Calculated properties

According to r2SCAN, hexagonal LaCu2Zn (space group P63/mmc, hexagonal) has a unscreened plasma energy of free electrons of 4.83 eV, a least unscreened plasma energy over polarisations of 3.10 eV, a lowest plasmon of 11.92 eV, a plasmonic quality −ε1/ε2 at 633 nm of 0.81, a sunlight absorbed by an opaque piece of 36 % and a daylight through a 10 nm film of 33 %.
According to r2SCAN, cubic YZr3N4 (space group Pm-3m, cubic) has a unscreened plasma energy of free electrons of 7.42 eV, a lowest plasmon of 2.71 eV, a width of clear window above plasmon of 0.15 eV, a plasmonic quality −ε1/ε2 at 633 nm of 8.6, a sunlight absorbed by an opaque piece of 19 % and a daylight through a 10 nm film of 83 %.
According to r2SCAN, tetragonal MgCoP (space group P4/nmm, tetragonal) has a unscreened plasma energy of free electrons of 3.48 eV, a least unscreened plasma energy over polarisations of 2.21 eV, a lowest plasmon of 19.40 eV, a sunlight absorbed by an opaque piece of 52 %, a daylight through a 10 nm film of 43 % and a width of hyperbolic range of 0.00 eV.
At the r2SCAN level, Sc2Ni4Ga3 (space group Cmce) shows a unscreened plasma energy of free electrons of 3.54 eV, a least unscreened plasma energy over polarisations of 3.17 eV, a lowest plasmon of 14.79 eV, a plasmonic quality −ε1/ε2 at 633 nm of 0.28, a sunlight absorbed by an opaque piece of 39 % and a daylight through a 10 nm film of 29 %.
According to r2SCAN, monoclinic AuZn13 (space group C2/m, monoclinic) has a unscreened plasma energy of free electrons of 6.22 eV, a least unscreened plasma energy over polarisations of 5.55 eV, a lowest plasmon of 12.15 eV, a plasmonic quality −ε1/ε2 at 633 nm of 0.64, a sunlight absorbed by an opaque piece of 22 % and a daylight through a 10 nm film of 9 %.
According to r2SCAN, Mg3Rh2AuIn3 (space group P-62m) has a unscreened plasma energy of free electrons of 4.51 eV, a least unscreened plasma energy over polarisations of 4.05 eV, a lowest plasmon of 11.99 eV, a plasmonic quality −ε1/ε2 at 633 nm of 0.11, a sunlight absorbed by an opaque piece of 39 % and a daylight through a 10 nm film of 31 %.
According to r2SCAN, cubic Zr3CdH (space group Pm-3m, cubic) has a unscreened plasma energy of free electrons of 3.42 eV, a lowest plasmon of 13.75 eV, a plasmonic quality −ε1/ε2 at 633 nm of 0.60, a sunlight absorbed by an opaque piece of 39 %, a daylight through a 10 nm film of 32 % and a mean interband ε2 from 800 to 2500 nm of 49.
At the r2SCAN level, Sc3RhGa3Ge2 (space group P-62m) shows a unscreened plasma energy of free electrons of 2.79 eV, a least unscreened plasma energy over polarisations of 2.69 eV, a lowest plasmon of 15.61 eV, a sunlight absorbed by an opaque piece of 50 %, a daylight through a 10 nm film of 21 % and a width of hyperbolic range of 0.00 eV.
According to r2SCAN, tetragonal ordered In0.5Ga0.5Sn3 (space group P4/mmm, tetragonal) has a unscreened plasma energy of free electrons of 9.09 eV, a least unscreened plasma energy over polarisations of 8.97 eV, a lowest plasmon of 13.03 eV, a plasmonic quality −ε1/ε2 at 633 nm of 1.3, a sunlight absorbed by an opaque piece of 12 % and a daylight through a 10 nm film of 10 %.
At the r2SCAN level, orthorhombic SrMgGaAl2 (space group Imm2, orthorhombic) shows a unscreened plasma energy of free electrons of 4.27 eV, a least unscreened plasma energy over polarisations of 3.03 eV, a lowest plasmon of 12.41 eV, a sunlight absorbed by an opaque piece of 43 %, a daylight through a 10 nm film of 19 % and a width of hyperbolic range of 0.32 eV.
At the r2SCAN level, cubic Mg2NiPd (space group Fm-3m, cubic) shows a unscreened plasma energy of free electrons of 6.62 eV, a lowest plasmon of 13.62 eV, a plasmonic quality −ε1/ε2 at 633 nm of 0.58, a sunlight absorbed by an opaque piece of 30 %, a daylight through a 10 nm film of 33 % and a mean interband ε2 from 800 to 2500 nm of 19.
According to r2SCAN, tetragonal Ca2LaZn2 (space group P4/mbm, tetragonal) has a unscreened plasma energy of free electrons of 3.27 eV, a least unscreened plasma energy over polarisations of 2.82 eV, a lowest plasmon of 10.84 eV, a plasmonic quality −ε1/ε2 at 633 nm of 0.60, a sunlight absorbed by an opaque piece of 39 % and a daylight through a 10 nm film of 34 %.
According to r2SCAN, tetragonal Zr3Cu2 (space group P4/mmm, tetragonal) has a unscreened plasma energy of free electrons of 3.68 eV, a least unscreened plasma energy over polarisations of 2.75 eV, a lowest plasmon of 15.15 eV, a plasmonic quality −ε1/ε2 at 633 nm of 0.28, a sunlight absorbed by an opaque piece of 39 % and a daylight through a 10 nm film of 28 %.
According to r2SCAN, monoclinic Pt8Cu2Au (space group C2/m, monoclinic) has a unscreened plasma energy of free electrons of 3.61 eV, a least unscreened plasma energy over polarisations of 3.25 eV, a plasmonic quality −ε1/ε2 at 633 nm of 0.83, a sunlight absorbed by an opaque piece of 25 %, a daylight through a 10 nm film of 18 % and a width of hyperbolic range of 0.00 eV.
At the r2SCAN level, CaAuGe (space group Imm2) shows a unscreened plasma energy of free electrons of 3.42 eV, a least unscreened plasma energy over polarisations of 3.18 eV, a lowest plasmon of 11.96 eV, a sunlight absorbed by an opaque piece of 52 %, a daylight through a 10 nm film of 21 % and a width of hyperbolic range of 0.00 eV.
According to r2SCAN, tetragonal Sc2CoPt (space group P4/mmm, tetragonal) has a unscreened plasma energy of free electrons of 5.24 eV, a least unscreened plasma energy over polarisations of 4.71 eV, a lowest plasmon of 13.41 eV, a sunlight absorbed by an opaque piece of 47 %, a daylight through a 10 nm film of 32 % and a width of hyperbolic range of 0.00 eV.